Simulation summary

Compound, Case, Method, Remark, Surface density of contacts between the film's Sc and the electrode's Mo [per nm²], Minimum distance between Sc in the film and Mo in the electrode [angstrom], Average Sc(film)–Mo(electrode) contact distance [angstrom]
Mo(110)/w-Al₀.₆₇Sc₀.₃₃N(0001)/Mo(110) capacitor in short circuit, "8 cation planes thick, ordered alloy with zigzag chains of the rarer cation, bcc Mo strained to fit the film, abrupt single-domain model, with 2/3 N added for each outermost cation at its top interface, polarized toward the top interface, at the interface that the polarization points away from", r2SCAN+rVV10, not checked against measurements, 15.7, 2.75, 3.29